Computed values

harmonic transition-state theory on optB88-vdW//rev-vdW-DF2 predicts that the reaction HI* → H* + I* on Si-terminated tetragonal WSi2(112) (remark: the same calculation in rev-vdW-DF2 missed its lab check on barriers) has a log10 of the forward rate constant in s⁻¹ (200 °C) of 12.4, a log10 of the forward rate constant in s⁻¹ (300 °C) of 12.3, a log10 of the forward rate constant in s⁻¹ (400 °C) of 12.3, a log10 of the backward rate constant in s⁻¹ (300 °C, per site at unit coverages) of -3.3 and a log10 of the reaction probability per collision from the gas (300 °C) of -0.1.

transition-state theory on rev-vdW-DF2//r2SCAN+rVV10 gives the reaction MoCl5 → MoCl5* (between the inhibitors) at a full inhibitor layer of methanethiol (bound by MeSH → CH3S* + ½ H2; 6.2 per nm²) on bare TiN(100) (1.78 nm² cell, gas at 10 Pa) (remark: not checked against measurements; from a constrained structure, not a true saddle; its electronic state is in doubt; the adsorbed precursor is ionized, so this holds only at about one per cell; the top may be a constrained point on the way into the layer; with estimated vibrations) a log10 of the rate constant of the reaction from the adsorbed state in s⁻¹ (400 °C) of 9.1.

HSE06 gives Fe3C-type Pt₃Si (relaxed using the r2SCAN functional, c the shortest axis and b the longest) a ballistic conductance per area (across the (111) plane) of 0.243 ×10¹⁵ S/m².

r2SCAN+rVV10//rev-vdW-DF2 predicts that Cu(111) with adsorbed NH (remark: the same calculation in rev-vdW-DF2 missed its lab check) has a formation energy (against NH3(g) and H2(g)) of 0.55 eV.

a collision-limit estimate on CCSD(T)//PBE0-D3(BJ) gives the gas-phase reaction NbBr2 → NbBr + Br (remark: not checked against measurements) a log10 of an upper bound on the high-pressure rate constant in s⁻¹ (200 °C) of -32.2, a log10 of an upper bound on the high-pressure rate constant in s⁻¹ (300 °C) of -23.8 and a log10 of an upper bound on the high-pressure rate constant in s⁻¹ (400 °C) of -17.9.

ωB97M-V//ωB97X-D3(BJ) gives gaseous YH(OH) (name: hydrido(hydroxo)yttrium) (remark: not checked against measurements) an adiabatic electron affinity of 0.77 eV.

r2SCAN gives an O atom (bonded to 1 In, 1 Ga and 1 Zn; 3.04 Å from the defect) at interstitial H (charge -1; as H on metal; nearest metals In at 1.8 Å, Zn at 1.9 Å, Zn at 2.1 Å, Zn at 2.3 Å and In at 3.2 Å) in melt-quenched amorphous InGaZnO₄ (quench rate 3 K/ps) (remark: such values missed their lab check; a learned potential made the glass; usually not the lowest form at this charge; includes a lasting rearrangement of the glass) a quadrupole coupling C_Q of ¹⁷O of 4.78 MHz and a field-gradient asymmetry η of 0.52.

PBE0-D3(BJ)//ωB97X-D3(BJ) gives the gas-phase dissociative electron attachment e⁻ + CF3CH2OH → CF3CHOH + H⁻ (parent molecule: 2,2,2-trifluoroethanol) (remark: not checked against measurements) a thermochemical threshold energy at 0 K of 3.30 eV.